With LAK on r²SCAN geometries, we obtain for an O atom (bonded to 2 In and 1 Ga; 3.40 Å from the defect) at interstitial H (charge -1; as H on metal; nearest metals In at 1.8 Å, In at 2.2 Å, In at 2.5 Å, Ga at 3.0 Å and Ga at 3.2 Å) in non-crystalline In-Ga oxide of metal composition In:Ga = 1:1 (remark: such values missed their lab check; a learned potential made the glass; usually not the lowest form at this charge) a quadrupole coupling C_Q of ¹⁷O of 4.88 MHz. With RPBE, we obtain for a single Al adatom at a B-type step on Al(111) with 50% Mn in the edge row, at every other site (remark: the added element's arrangement is assumed) an energy at the step's foot relative to the terrace of -0.737 eV. With LAK + Landauer transport, we obtain for titanium at the Σ27 (115)[1-10] symmetric tilt grain boundary in fcc Cu (taking the place of copper atoms, 1.0 solute atoms per square nanometre) (remark: the same calculation in r2SCAN missed its lab check on pure metals' clean boundaries; may depend on the cell's size; may not be converged; the boundary changed form in its last relaxation) a specific resistance added to the clean boundary's of 0.158 fΩ m², a specific resistance of 0.282 fΩ m², a mean electron reflection probability of 24.1 % and a Landauer conductance per area of 0.8543 ×10¹⁵ S/m². With HSE06 on r²SCAN geometries, we obtain for a Zn atom (bonded to 4 O; to 5 O without the defect; 3.49 Å from the defect) at an O vacancy (charge 0; the missing O was bonded to 1 In, 1 Ga and 1 Zn; nearest metals In at 1.3 Å, Ga at 1.7 Å, Zn at 3.2 Å, In at 3.4 Å and Zn at 3.5 Å) in amorphous indium gallium zinc oxide with an atomic ratio of In:Ga:Zn = 1:2:1 (remark: such values missed their lab check; a learned potential made the glass; includes a lasting rearrangement of the glass) a quadrupole coupling C_Q of ⁶⁷Zn of 13.5 MHz. Calculations on an In atom (bonded to 5 O; 3.67 Å from the defect) at an O vacancy (charge 0; the missing O was bonded to 2 In and 2 Zn; nearest metals In at 1.2 Å, Zn at 2.0 Å, In at 2.5 Å, Zn at 2.7 Å and Zn at 3.6 Å) in non-crystalline In-Zn oxide of metal composition In:Zn = 1:5 with HSE06 on r²SCAN geometries (remark: such values missed their lab check, which had only other elements; a learned potential made the glass) yield a quadrupole coupling C_Q of ¹¹⁵In of 350 MHz. Calculations on the gas-phase abstraction AlCl3 + GeH3 → AlCl2 + GeH3Cl with PW6B95-D3(BJ)//ωB97X-D3(BJ) yield a reaction enthalpy at 298 K of 67.3 kJ/mol. Calculations on the band of the antisymmetric C-H stretch of CH3 bonded to N (the 2nd highest in wavenumber of 3 such; 12 modes per cell) at the reacting site after the step Hf(NMe2)4 → Hf(NMe2)3* + NMe2* on bare GaN(10-10) (1.0 nm² per periodic cell) with DFT-PBEsol (remark: the product may have lower forms) yield a mean length of the stretching bonds of 1.109 Å. With r²SCAN+rVV10 on rescaled r²SCAN geometries, we obtain for the Cl_{i} defect in tetragonal iridium oxide [P4_2/mnm, no. 136] (kick-out configuration with Cl on the O site, in equilibrium with 1 bar HCl and 1 bar H2, provided no compound precipitates) (remark: not checked against measurements) a log10 of the solubility in Cl atoms per host atom (100 °C) of -99.0, a log10 of the solubility in Cl atoms per host atom (400 °C) of -56.9 and a log10 of the solubility in Cl atoms per host atom (800 °C) of -37.3. With DFT (LDA), we obtain for anion-doped polar o-Hf0.5Zr0.5O2 with 3.12% of the anion sites occupied by N and 1.56% of the O sites vacant as charge compensation (epitaxially strained to the (001) plane of the polar phase at -2% biaxial strain, in its own lowest-energy orientation, single Hf16Zr16O61N2 SQS) (remark: not checked against measurements) an energy relative to the polar Pca21 film of -27.0 meV per formula unit. Calculations on Pca2₁ Hf0.5Zr0.5O2 with 3.12% Y on cation sites and 1.56% H on anion sites (σ = 0, Zr16Hf15YO63H SQS (one configuration), homogeneous P reversal through Pbcm, O anions traversing the metal planes) with HSE06 on r²SCAN+rVV10 geometries yield a calculated band gap (at the transition state) of 5.69 eV. With HSE06 on r²SCAN geometries, we obtain for an O atom (bonded to 4 In; 3.40 Å from the defect) at an O vacancy holding one H (charge +1; as H on metal; the missing O was bonded to 4 In; nearest metals In at 2.1 Å, In at 2.2 Å, In at 2.2 Å, In at 2.4 Å and In at 3.8 Å) in non-crystalline In-Zn oxide of metal composition In:Zn = 5:1 (remark: such values missed their lab check; a learned potential made the glass; includes a lasting rearrangement of the glass) a quadrupole coupling C_Q of ¹⁷O of 2.63 MHz. Calculations on the gas-phase reaction SiF(CH3)3 + HF → SiF2(CH3)2 + CH4 with ωB97M-V//ωB97X-D3(BJ) yield a reaction enthalpy at 298 K of -157.1 kJ/mol, a Gibbs energy of reaction at 100 °C and 1 bar of -156.6 kJ/mol, a Gibbs energy of reaction at 200 °C and 1 bar of -156.1 kJ/mol, a Gibbs energy of reaction at 300 °C and 1 bar of -155.4 kJ/mol and a Gibbs energy of reaction at 400 °C and 1 bar of -154.5 kJ/mol. With r²SCAN+rVV10, we obtain for the initially bare Cu2O(111) surface at HBr coverage of 2.4 nm⁻² (1.24 nm² slab cell) (remark: a rebuilt layer, which a real surface needn't reach) a mean Bader charge before the modification (surface O bonded to 1 H of the added atoms) of -1.10 e, a mean Bader charge after the modification (surface O bonded to 1 H of the added atoms) of -1.18 e, a mean length of the intact back bonds to Cu before the modification (surface O bonded to 1 H of the added atoms) of 1.829 Å and a mean length of the intact back bonds to Cu after the modification (surface O bonded to 1 H of the added atoms) of 1.905 Å. With DFT-HSE06, we obtain for an O atom (bonded to 2 Al at 1.85 to 1.90 Å and 1 Ga at 1.92 Å; 4.5 Å from the defect's centre; 0.8 Å into the amorphous Al2O3 from the interface at the Ga face (0001) of GaN) at an N vacancy (charge +1; 1.5 Å into the GaN from the interface at the Ga face (0001) of GaN) in a stack of Al2O3-covered GaN(0001) (remark: one small model of the interface; the glass has partly ordered; includes a wider rearrangement of the stack; atoms move off their sites) an intrinsic-atomic-orbital (IAO) charge of O (ground state) of -0.84 e. With r²SCAN with semicore states, we obtain for an In atom (bonded to 6 O at 2.11 to 2.27 Å) in In2O3 in the amorphous phase (no defects, quench #5) (remark: such values missed their lab check, which had only other elements; a learned potential made the glass) a quadrupole coupling C_Q of ¹¹⁵In of -150 MHz. Calculations on a Zn atom (bonded to 4 O; 2.94 Å from the defect) at an O vacancy with one H 3.9 Å away (charge -1; as H on metal; the missing O was bonded to 4 Zn; the metals nearest to the vacant site are Zn at 1.6 Å, Zn at 1.8 Å, Zn at 1.9 Å, Zn at 2.1 Å and Zn at 2.9 Å) in amorphous Ga-Zn oxide (Ga:Zn = 1:2) with DFT-r2SCAN (remark: not checked against measurements; a learned potential made the glass; it may ionize in a larger cell; metals trap two of the electrons, and in HSE06 such forms are almost never as stable as charge +1; without the cell's charged background, about 0.2 eV higher per unit of positive charge; with the core hole its sign may differ) yield an initial-state Zn 1s binding-energy shift (relative to its element's mean in the defect-free film) of -0.05 eV and an initial-state Zn 1s binding-energy shift (relative to the same atom without the defect) of 0.11 eV.